Q: What does HSE06 give for a Li-on-Mg substitution next to a N-on-O substitution (Li_Mg–N_O) in rock-salt magnesium monoxide (charge -1, spin 1/2, about C4v symmetry, nucleus: Li with 5 O at 2.04 to 2.17 Å and 1 N at 2.23 Å, part of the defect, 2.23 Å from the atom with the most spin)?
A: The ⁷Li isotropic hyperfine coupling constant is 8.86 MHz, the anisotropic ⁷Li hyperfine constant b (A∥ = a + 2b) is 3.66 MHz, the nuclear quadrupole coupling constant of lithium-7 is -0.02 MHz, the spin-up minus spin-down electron count in the atom's Voronoi cell is 0.036 electrons, the s-orbital spin population in the atom's PAW sphere is 0.001 electrons and the site-projected net spin of p character (PAW sphere) is 0.003 electrons.

Task: estimate the PBEsol on HSE06 geometries result for a Li-on-Zn substitution next to a Li-on-Zn substitution (Li_Zn–Li_Zn) in wurtzite zinc monoxide (charge -1, spin 1/2, about C1 symmetry, nucleus: Li with 3 O at 1.88 to 1.90 Å, part of the defect, 2.49 Å from the atom with the most spin).
Answer: ⁷Li isotropic hyperfine coupling constant -1.97 MHz, anisotropic ⁷Li hyperfine constant b (A∥ = a + 2b) 1.02 MHz, nuclear quadrupole coupling constant of lithium-7 -0.29 MHz and spin-up minus spin-down electron count in the atom's Voronoi cell 0.003 electrons

Q: What does DD-PBE0 on HSE06 geometries give for a vacancy next to Li in an interstitial position (V_Si–Li_i) in diamond cubic elemental silicon [Fd-3m, #227] (charge +1, spin 1, about C3v symmetry, nucleus: Li with 3 Si at 2.48 to 2.49 Å, part of the defect, 2.48 Å from the atom with the most spin)?
A: The ⁷Li isotropic hyperfine coupling constant is 16.2 MHz, the anisotropic ⁷Li hyperfine constant b (A∥ = a + 2b) is -2.25 MHz, the nuclear quadrupole coupling constant of lithium-7 is -0.13 MHz and the spin-up minus spin-down electron count in the atom's Voronoi cell is 0.274 electrons.